{"compound": "elemental silicon-XII(11-20) slab", "system": "16.5 Å thick hydrogen-passivated film", "method": "LAK", "E_vac − E_CBM [eV]": 3.88}
{"compound": "HfZrN2", "space_group": "P-6m2, hexagonal", "method": "GGA-PBEsol", "electronic DOS in a window of about ±0.2 eV centered on the Fermi energy [states/eV per atom]": 0.258, "Hill-averaged shear modulus G_H [GPa]": 165.0, "modulus of elasticity (Hill average) [GPa]": 412.6, "C11 [GPa]": 529.5, "C12 [GPa]": 153.3, "C13 [GPa]": 136.7}
{"compound": "MgCNi3", "space_group": "R-3m, rhombohedral", "system": "B dopant on a C site (B_C), site fraction 1/7", "method": "PET-OMat-S (machine-learned potential)", "substitution energy [eV]": -0.57}
{"compound": "Hf2ZrTiO8", "space_group": "P-42m, tetragonal", "method": "HSE", "remark": "doubtful: it includes the strain energy of another functional's geometry", "E_mix (ref. HfZrO4 and HfTiO4, both Pban) [meV per atom]": -9.184}
{"compound": "Sb4S3Te3", "space_group": "Cm", "method": "GGA-PBEsol", "electronic DOS in a window of about ±0.4 eV centered on the Fermi energy [states/eV per atom]": 0.299}
{"compound": "LiBC5", "space_group": "Amm2, orthorhombic", "method": "PET-MAD-S 1.6 (machine-learned potential)", "volume per atom [Å^3/atom]": 8.8}
{"compound": "Mg5AgAuZn5", "space_group": "Pm", "method": "GGA-PBEsol", "avg. distance from Ag to its 12 NNs [Å]": 2.848, "avg. distance from Au to its 12 NNs [Å]": 2.840}
{"compound": "Sr2TiSnO6(100) slab", "space_group": "I4/m, tetragonal", "system": "5.6 Å thick film", "method": "GGA-PBEsol", "calculated lowest direct bandgap [eV]": 3.196}
{"compound": "Cu2InAlO4", "space_group": "P-3m1, trigonal", "system": "neutral Cu-on-In antisite defect (Cu_In), 32-atom supercell", "method": "GGA-PBEsol", "mean outward relaxation of the nearest neighbours around the defect [Å]": -0.085, "maximum host-atom displacement [Å]": 0.087}
{"compound": "ScAlO3", "space_group": "R3c", "system": "neutral O vacancy, 40-atom cell", "method": "HSE06+D3(BJ)", "calculated largest E_g near the Fermi energy [eV]": 3.251, "calculated electronic gap between occupied and empty levels [eV]": 3.065}
{"compound": "MoSeTe", "space_group": "P-3m1, trigonal", "system": "nanosheet, 1-layer", "method": "PBE0@PBE", "calculated E_g [eV]": 2.52}
{"compound": "SnGeSe2S2", "system": "sheet", "method": "LAK", "E_vac − E_VBM [eV]": 6.37}